Computed values

[DFT-r2SCAN] α-aluminum(III) oxide, defect pair of gallium on the aluminum site and lanthanum on the aluminum site, charge state 0 (remark: such values missed their lab check): initial-state chemical shift of the oxygen 1s binding energy, referenced to the perfect lattice, for the atom with the higher value of 2 distinct kinds lying 3.9 Å from the centre of the defect = -0.03 eV, initial-state O 1s core-level shift ΔEB with respect to the perfect crystal for the atom at 4.3 Å from the defect centre = 0.32 eV
[r2SCAN-D4//ωB97X-D3(BJ)] the gas-phase protolysis Ru(Me-amd)2(CO)2 + HCl → Ru(Me-amd)Cl(CO)2 + HMe-amd, HMe-amd: N,N'-dimethylacetamidine, Me-amd: N,N'-dimethylacetamidinate (remark: the same calculation in ωB97M-V missed its lab check on activation energies; DFT didn't confirm the whole path): ΔHTS (298 K, singlet, step 2 of 2, vs. separated reactants) = -24.0 kJ mol⁻¹
[PBEsol on HSE06 geometries] 3C-carborundum (F-43m), chromium on the silicon site, 3C polytype, charge +1, spin 1/2, about D2d symmetry, nucleus: C with 4 Si at 1.88 to 1.89 Å, 3.62 Å from the atom with the most spin, mean of 4 alike: isotropic ¹³C hyperfine coupling constant = -0.84 MHz, anisotropic ¹³C HFC A_aniso (A∥ = A_iso + 2A_aniso) = -0.10 MHz, Voronoi spin population of the atom = -0.005 electrons
[DFT-r2SCAN] oxygen vacancy in amorphous In–Al–Zn–O (In:Al:Zn = 3:1:2), 24 sampled electron trap sites, EF at the CBM (remark: a learned potential made the glass; not checked against measurements): fraction of sites with thermodynamically stable charge state +2 = 92 %, fraction of sites with thermodynamically stable charge state 0 = 8 %